Simulation summary

With HSEsol, we obtain for a neutral copper-on-gallium antisite in LaCuZnGa₂ in I4̄m2, No. 119 (25-atom cell) an electronic DOS in a window of about ±0.4 eV centered on the Fermi energy of 0.394 states/eV per atom.

Calculations on Ti substituting for Mn in Cu2Sb-type MnAlGe in P4/nmm (1 in 8) with r2SCAN+rVV10 yield an electronic DOS in a window of about ±0.4 eV centered on the Fermi energy of 0.327 states/eV per atom, a spin polarization near E_F of 24.54 %, a total spin moment per cell of 16.6 Bohr magnetons and a largest local spin magnetic moment μ_spin of 2.761 Bohr magnetons.

With r2SCAN meta-GGA, we obtain for gold replacing zinc (site 3 of 3) in YZn₁₂ in C2/m, No. 12 (1 in 24) an electronic DOS in a window of about ±0.4 eV centered on the Fermi energy of 0.221 states/eV per atom.

With DFT-LDA, we obtain for Pd₄Ni₄Pt in I4/mmm, No. 139 an electronic DOS in a window of about ±0.4 eV centered on the Fermi energy of 1.577 states/eV per atom, a spin polarization near E_F of -43.17 % and a largest local spin magnetic moment μ_spin of 0.742 Bohr magnetons.

With AM05, we obtain for arsenic replacing niobium in Nb₃Se₄ in P6₃/m, No. 176 (1 in 12) an electronic DOS in a window of about ±0.4 eV centered on the Fermi energy of 0.463 states/eV per atom.

With r2SCAN+SOC, we obtain for Au₄Cu in I4/mmm, No. 139 (remark: doubtful: the k-mesh, or the interpolation on it, may be too coarse) an electronic DOS in a window of about ±0.4 eV centered on the Fermi energy of 0.259 states/eV per atom.

With r2SCAN+rVV10+SOC, we obtain for a neutral scandium vacancy (next to 2 Ge, 3 S and 1 Sc) in Sc₄GeS₂ in P2₁/m, No. 11 (28-atom cell) an electronic DOS in a window of about ±0.4 eV centered on the Fermi energy of 0.584 states/eV per atom.

With r2SCAN meta-GGA, we obtain for silicon replacing antimony in Ti₂Ni₉Sb in P4/mmm, No. 123 (1 in 4) an electronic DOS in a window of about ±0.4 eV centered on the Fermi energy of 0.440 states/eV per atom.

Calculations on nitrogen replacing oxygen (site 5 of 7) in LaTi₃O₇ in P2₁/m, No. 11 (1 in 28) with DFT (PBEsol) yield an electronic DOS in a window of about ±0.4 eV centered on the Fermi energy of 0.208 states/eV per atom.

With r2SCAN meta-GGA, we obtain for MoRuAl in I4mm, No. 107 an electronic DOS in a window of about ±0.4 eV centered on the Fermi energy of 0.478 states/eV per atom.

Calculations on Sr₂AuIn₆ in P3̄m1, No. 164 with DFT (PBEsol) yield an electronic DOS in a window of about ±0.4 eV centered on the Fermi energy of 0.510 states/eV per atom.

With HSE12, we obtain for tantalum replacing titanium in Ti₂NbZn₃ in P4/mmm, No. 123 (1 in 8) an electronic DOS in a window of about ±0.4 eV centered on the Fermi energy of 0.481 states/eV per atom.

With DFT-LDA, we obtain for MgIrRhAl in F4̄3m, No. 216 an electronic DOS in a window of about ±0.4 eV centered on the Fermi energy of 0.326 states/eV per atom.

Calculations on Se substituting for Te (site 1 of 4) in Pt5PdTe12 in C2/m (1 in 24) with r2SCAN+D3(BJ) yield an electronic DOS in a window of about ±0.4 eV centered on the Fermi energy of 0.351 states/eV per atom.

Calculations on a neutral indium vacancy in Zr₂TiIn in P4/mmm, No. 123 (32-atom cell) with r2SCAN-L yield an electronic DOS in a window of about ±0.4 eV centered on the Fermi energy of 1.201 states/eV per atom.

With HSE06 hybrid DFT, we obtain for Pd₅BiAs in P4/mmm, No. 123 an electronic DOS in a window of about ±0.4 eV centered on the Fermi energy of 0.418 states/eV per atom.

Calculations on Ag3SiTe4 in I-42m with vdW-DF2 yield an electronic DOS in a window of about ±0.4 eV centered on the Fermi energy of 0.506 states/eV per atom.

Calculations on Ti₂PBi in P6₃/mmc, No. 194 with r2SCAN+D3(BJ)+SOC yield an electronic DOS in a window of about ±0.4 eV centered on the Fermi energy of 0.526 states/eV per atom.

Calculations on a neutral zinc-on-palladium antisite in Ti₂PdCu₂Zn₂ in R3̄m, No. 166 (28-atom cell) with DFT (PBEsol) yield an electronic DOS in a window of about ±0.4 eV centered on the Fermi energy of 0.558 states/eV per atom, a spin polarization near E_F of -1.38 %, a total spin moment per cell of 4.217 Bohr magnetons and a largest local spin magnetic moment μ_spin of 0.448 Bohr magnetons.

Calculations on a neutral bismuth vacancy (site 2 of 2) in InBi₄Se₇ in P3̄m1, No. 164 (36-atom cell) with HSE06+D3(BJ) (remark: doubtful: the average over energy may be far from the value at the Fermi level itself, and can even change the other way) yield an electronic DOS in a window of about ±0.4 eV centered on the Fermi energy of 0.322 states/eV per atom.

With r2SCAN meta-GGA, we obtain for Zr₅S₄ in I4/m, No. 87 (remark: doubtful: the average over energy may be far from the value at the Fermi level itself, and can even change the other way) an electronic DOS in a window of about ±0.4 eV centered on the Fermi energy of 0.627 states/eV per atom.

With vdW-DF2, we obtain for HfTi₅CuTe₂ in Amm2, No. 38 an electronic DOS in a window of about ±0.4 eV centered on the Fermi energy of 0.875 states/eV per atom.

Calculations on neutral interstitial argon in CaGe₂P₂ in R3̄m, No. 166 (35-atom cell) with DFT-LDA yield an electronic DOS in a window of about ±0.4 eV centered on the Fermi energy of 0.144 states/eV per atom.

Calculations on a neutral tellurium-on-arsenic antisite (site 2 of 2) in La₆BiAs₃Te₂ in P1̄, No. 2 (36-atom cell) with HSE06 hybrid DFT yield an electronic DOS in a window of about ±0.4 eV centered on the Fermi energy of 0.332 states/eV per atom.